Calculated properties

r2SCAN with semicore states predicts that an O atom (bonded to 2 In, 1 Ga and 1 Zn at 1.80 to 2.37 Å) in a-InGaZnO$_4$ (defect-free, quenched sample 7) (remark: such values missed their lab check; a learned potential made the glass; the sign means little, as η is near 1) has a ¹⁷O C_Q of -3.53 MHz.

r2SCAN molecular dynamics gives a PKA on the O sublattice of silica (α-quartz structure, bonded to 2 Si, 180-atom cell at 0 K, kicked about 3° off the line of one of its bonds, away from that neighbour, 43° from pointing at a bonded neighbour, 109° from the c axis, on a line that passes 1.1 Å from the Si atom 1.2 Å ahead, one trajectory after a recoil of 18.8 eV) a distance of the primary knock-on atom (PKA) from its initial position at 29.12 fs of 2.31 angstrom, a distance of the primary knock-on atom (PKA) from its initial position at 41.32 fs of 2.63 angstrom, a distance of the primary knock-on atom (PKA) from its initial position at 62.85 fs of 2.68 angstrom, a distance of the primary knock-on atom (PKA) from its initial position at 94.82 fs of 2.51 angstrom, a distance of the primary knock-on atom (PKA) from its initial position at 141.58 fs of 2.35 angstrom and a distance of the primary knock-on atom (PKA) from its initial position at 211.02 fs of 1.98 angstrom.

rev-vdW-DF2 predicts that CH3CH2C(O)CHCHCHCH adsorbed on Mo(110) has a shortest adsorbate-to-substrate C–Mo bond distance of 2.16 angstrom, a shortest adsorbate-to-substrate H–Mo bond distance of 2.08 angstrom, a shortest adsorbate-to-substrate O–Mo bond distance of 2.20 angstrom, a d(C–H) in the adsorbate of 1.14 angstrom, a longest carbon-carbon bond length in the adsorbate of 1.53 angstrom and a d(C–O) in the adsorbate of 1.45 angstrom.

HISS predicts that the fluorine-vacancy pair (F$_\text{i}$–V$_\text{Si}$) in diamond cubic silicon (net spin 0 μB at charge +1 and 1 μB at charge 0) (remark: this method missed its lab check) has a donor level (+1/0) above E$_v$ of 0.59 eV and a donor level (+1/0) below E$_c$ of 0.83 eV.

r2SCAN+rVV10 gives a free-standing (101) film of 5 cation layers cut from tetragonal (P42/nmc) HfO2 (indexed on a 3.6 × 3.6 × 5.2 Å cell, at -1.5% biaxial strain, bare) (remark: not checked against measurements; the k-mesh can miss a band edge) an E$_{vac}$ − E$_{VBM}$ averaged over both surfaces of 7.32 eV, a χ (mean of both faces) of 2.52 eV and a theoretical E$_g$ (counting any surface states) of 4.80 eV.

LDA on r2SCAN geometries gives slip by 1/6[11$\bar{2}$] on the (111) plane in ruthenium (space group Fm$\bar{3}$m) (under 3% compressive strain along the plane's normal, counting the work against that constant stress) (remark: not checked against measurements) an unstable stacking energy, atoms relaxed only perpendicular to the fault plane of 694 mJ/m² and a generalized stacking fault energy (GSFE) at the end of the slip path, relaxed only normal to the fault plane of -812 mJ/m².